Crystal & Symmetry & Case & Functional & Remark & Result \\
\hline
a-SiO$_2$ with 4.1 surface OH sites per nm² & - & gain peak (mostly the O-H stretch of hydrogen-bonded OH bonded to Si; the higher in wavenumber of 2 such) in the infrared difference spectrum (after less before, reacting groups only, field normal to the surface, 20 cm-1 line width) of the step O-H* + SiMe3(NEt2) → O-SiMe2(NEt2)* + CH4, lateral cell size 1.5 nm² & r2SCAN+rVV10 & such values missed their lab check in r2SCAN+rVV10; one small patch, and a learned potential made the glass; the product may have lower forms & harmonic wavenumber 3471 1/cm \\
near-interfacial N-DB (backed by 2 Si, H added) in the Si$_3$N$_4$/Si(001) stack & - & at a depth of 3.3 Å in amorphous Si$_3$N$_4$ from interface 2 & HISS & one site in one model; a lower structure may be missing; not checked against measurements & ΔE$_{rxn}$ for passivation (ref. molecular H$_2$, E$_F$ at Si midgap, neg. = exothermic) -1.88 eV \\
amorphous indium gallium oxide with an atomic In:Ga ratio of 2:1 & - & O atom (of a hydroxyl; neighbours Ga at 1.99 Å (which has 5 O), Ga at 2.01 Å (6 O), In at 2.31 Å (6 O); H at 1.022 Å; 1.02 Å from the defect) at interstitial H (charge +1; as a hydroxyl; nearest metals Ga at 2.4 Å, Ga at 2.4 Å, Ga at 2.4 Å, In at 2.8 Å and In at 2.9 Å) & r2SCAN meta-GGA & not checked against measurements; a learned potential made the glass; without the cell's charged background, about 0.2 eV higher per unit of positive charge; with the core hole its sign may differ & initial-state O 1s core-level shift (CLS) from the mean O binding energy in the defect-free film 0.76 eV; initial-state oxygen 1s core-electron binding energy minus that of the same atom without the defect 1.32 eV \\
pseudomorphic Si0.5Ge0.5 on Si(001) & - & Ge atom (bonded to 3 Si at 2.38 to 2.42 Å and 1 Ge at 2.43 Å; 3.8 Å from the defect's centre; 0.7 Å into the Si0.5Ge0.5 from the interface) at a Ge vacancy (charge -1; spin moment 1 μB; 3.5 Å into the Si0.5Ge0.5 from the interface) in a stack & HSE06 hybrid DFT & one small model of the interface & ground-state intrinsic atomic orbital charge q$_{IAO}$ of Ge -0.08 e \\
Si-I & - & substitutional Al paired with substitutional S (Al$_\text{Si}$–S$_\text{Si}$), lowest-energy structure taken separately for each charge & DD-r2SCAN & - & (0/+) donor level above the valence band 0.79 eV; pressure derivative of the (+1/0) level position above the valence-band maximum 10 meV/GPa; d[E$_C$ − ε(+1/0)]/dP -27 meV/GPa \\
ZrSiO4 & I41/amd & Al on Si's site next to a vacancy of O, charge +2, spin 1/2, about C1 symmetry, nucleus: Zr with 8 O at 2.11 to 2.31 Å, 2.18 Å from the atom with the most spin & r2SCAN on HSE06 geometries & the isotropic part lacks core polarization; in a test radical the isotropic part was over 25% off the all-electron value & axial hyperfine parameter b of ⁹¹Zr (defined by A∥ = a + 2b) -0.82 MHz \\
(0001) face of β-Si$_3$N$_4$ bearing 6.0 NH$_2$ and 6.0 NH per 100 Å² & - & reaction Si-N-H* + BCl3 → Si-N-BCl2* + HCl (next cycle's ligand exchange; following N-H* + SiCl4 → N-SiCl3* + HCl and then N-SiCl3* + NH3 → N-SiCl2(NH2)* + HCl and then N-SiCl2(NH2)* + NH3 → N-SiCl(NH2)2* + HCl and then N-SiCl(NH2)2* + NH3 → N-Si(NH2)3* + HCl; the grafted Si is bonded to one NH of the surface), periodic cell with a 1.50 nm² cross section & RPBE//r2SCAN+rVV10 & r2SCAN+rVV10 missed its lab check on barriers & activation energy from the adsorbed state 0.91 eV; energy of the activated complex with the isolated reactants taken as zero 0.20 eV; reverse barrier from the adsorbed products 0.40 eV; overall barrier E$_b$ (biggest climb from any state to a downstream state, up to and including desorption) 0.91 eV \\
aqueous-phase hydrolysis of the Ge-Si linkage by water in the Ge(OH)F$_2$-SiH$_3$ cluster representing SiGe & - & neat H₂O, 3 added explicit H₂O, associative route other than the lowest-lying one located & ωB97M-V/SMD//B3LYP-D4 & this method missed its lab check; rough, as a constrained structure stands in for a saddle; ωB97M-V's barriers for Ge and SiGe are far above those from measured etch rates & Gibbs free energy barrier at 25 °C (largest rise from the reactants or any preceding minimum) 197.1 kJ mol⁻¹ \\
a Si dangling bond (backed by two Si and one Ge) with added F near the interface of SiO2 on Si0.5Ge0.5(001) strained to Si & - & 0.8 Å into the Si0.5Ge0.5 from interface 2 & r2SCAN meta-GGA & one site in one model; the site was built around H, so may be tight; a lower structure may be missing; not checked against measurements & defect passivation energy with a reservoir of F$_2$ molecules and a mid-gap Fermi level in Si$_{0.5}$Ge$_{0.5}$ (negative for an exothermic reaction) -4.81 eV; reaction energy for defect + HF → passivated defect + 1/2 H$_2$ (negative if exothermic), Fermi level at midgap of Si$_{0.5}$Ge$_{0.5}$ -1.99 eV \\
monoclinic Ga$_2$O$_3$ & - & substitutional Al on the Ga site paired with substitutional Fe on the Ga site (Al$_\text{Ga}$–Fe$_\text{Ga}$), charge 0, spin 5/2, on the Ga site with 6 O at a mean 2.00 Å and the Ga site with 6 O at a mean 2.00 Å, about C1 symmetry, nucleus: O with 1 Ga at 1.84 Å, 1 Al at 1.89 Å and 1 Fe at 1.96 Å, 1.96 Å from the atom with the most spin & HSE06 hybrid DFT & - & ¹⁷O HFC principal value A$_{ii}$ (lowest in magnitude) -8.88 MHz; ¹⁷O HFC principal value A$_{ii}$ (second largest in magnitude) -11.7 MHz; principal component of A(¹⁷O) with the largest absolute value -18.1 MHz; core-polarization contribution to the ¹⁷O isotropic hyperfine coupling constant 3.70 MHz \\
monoclinic HfO$_2$ & - & substitutional Mg on the Hf site paired with substitutional Sc on the Hf site (Mg$_\text{Hf}$–Sc$_\text{Hf}$), charge 0, spin 1/2, about C1 symmetry, nucleus: O with 3 Hf at 2.05 to 2.12 Å, 3.26 Å from the atom with the most spin & PBEsol on HSE06 geometries & - & ¹⁷O isotropic hyperfine coupling constant -8.13 MHz; anisotropic ¹⁷O hyperfine coupling constant b (A∥ = a + 2b) -13.1 MHz; ¹⁷O quadrupole coupling constant -0.97 MHz; atomic spin population (Voronoi partitioning) 0.082 electrons \\
the gas-phase abstraction Si(OCH3)4 + Cl → Si(OCH2)(OCH3)3 + HCl & - & - & collision theory for hard spheres 5 Å across & not checked against measurements; no saddle was found, and the real rate may be far lower & decadic logarithm of an upper limit on the reaction rate constant in cm³ per molecule per second at 100 °C in the high-pressure limit -9.4; decadic logarithm of an upper limit on the reaction rate constant in cm³ per molecule per second at 200 °C in the high-pressure limit -9.3; decadic logarithm of an upper limit on the reaction rate constant in cm³ per molecule per second at 300 °C in the high-pressure limit -9.3; decadic logarithm of an upper limit on the reaction rate constant in cm³ per molecule per second at 400 °C in the high-pressure limit -9.3 \\
amorphous Ga-Zn oxide (Ga:Zn = 5:1) & - & H atom (neighbours Ga at 1.54 Å (which has 4 O), Ga at 2.07 Å (3 O); nearest O at 2.55 and 2.64 Å) at an O vacancy holding one H (charge -1; as H on metal; the missing O was bonded to 3 Ga; nearest metals Ga at 1.6 Å, Ga at 1.7 Å, Ga at 2.2 Å, Ga at 3.2 Å and Ga at 3.3 Å) & r2SCAN meta-GGA & such values missed their lab check, which had only other elements; a learned potential made the glass; metals trap two of the electrons & NQCC C_Q for ²H 0.089 MHz; asymmetry η$_Q$ of the quadrupole coupling tensor 0.11 \\
H-containing amorphous SiOCN (11 at.% H, simulated as Si$_{40}$O$_{40}$N$_{18}$C$_{10}$H$_{14}$) & - & reaction Si-C + H2S → Si-SH + H-C of one molecule with one Si-C bond, mean value for 3 representative bonds & rev-vdW-DF2 on r2SCAN+rVV10 geometries & the same calculation in r2SCAN+rVV10 missed its lab check on reaction energies; the glass is a bond-switching model; many such bonds gave no path & overall reaction energy from the free gas molecule and guest-free glass to the product (negative if downhill) 0.81 eV \\
F-43m GaSb with [O_Sb] = 1.1×10²¹ cm⁻³ (6.25% of Sb sites) & - & neutral-dopant supercell, cell held at the pristine r2SCAN+rVV10 lattice, point symmetry 3m at the site, spin-orbit coupling omitted & r2SCAN meta-GGA & not checked against measurements; another form is close in energy, and other methods may prefer it; its carriers are neither clearly free nor bound & L-valley energy relative to the conduction band minimum in the undoped host 0.195 eV; Δ-valley energy at 0.81 Γ–X relative to the CBM (undoped) 0.559 eV \\
chlorinated α-Al$_2$O$_3$(0001) with surface densities of 5.1 nm⁻² terminal Cl and 5.1 nm⁻² bridging OH & - & reaction O-H* + SiCl4 → O-SiCl3* + HCl (first ligand exchange), periodic cell with a 1.37 nm² cross section & r2SCAN+rVV10 & not checked against measurements & adsorption energy prior to reaction (negative values indicate binding) -0.24 eV; final-state energy with the by-product desorbed, referenced to the isolated reactants 1.91 eV; reaction energy from separated reactants to separated products at the most favorable site found 1.81 eV; energy of the adsorbed products relative to the separated reactants, prior to desorption 1.74 eV; ΔE for desorption of the volatile product 0.16 eV \\